r²SCAN+rVV10 shifted to the HSE06 gap predicts that C8H7BrO [Cc] has an onset of direct absorption at 1 per μm of 4.29 eV, a computed onset above band gap of 0.00 eV, an onset of direct absorption at 10 per μm of 4.29 eV, a direct absorption at 589 nm of 0.00 per μm and an efficiency of an ideal solar cell 0.5 μm thick by direct absorption of 0.0 %.
r²SCAN+U shifted to the HSE06 gap gives FeCm3O6 [Cmc21] an onset of direct absorption at 1 per μm of 3.72 eV, a computed onset above band gap of 0.02 eV, an onset of direct absorption at 10 per μm of 4.01 eV, a direct absorption at 589 nm of 0.00 per μm and an efficiency of an ideal solar cell 0.5 μm thick by direct absorption of 0.5 %.
r²SCAN shifted to the HSE06 gap gives La2Hf2O7 [P21] an onset of direct absorption at 1 per μm of 5.96 eV, a computed onset above band gap of 0.08 eV, an onset of direct absorption at 10 per μm of 6.27 eV, a direct absorption at 589 nm of 0.00 per μm and an efficiency of an ideal solar cell 0.5 μm thick by direct absorption of 0.0 %.
r²SCAN+rVV10 shifted to the HSE06 gap predicts that FrAuH2 [R-3m] has an onset of direct absorption at 1 per μm of 4.33 eV, a computed onset above band gap of 0.29 eV, an onset of direct absorption at 10 per μm of 4.52 eV, a direct absorption at 589 nm of 0.00 per μm and an efficiency of an ideal solar cell 0.5 μm thick by direct absorption of 0.0 %.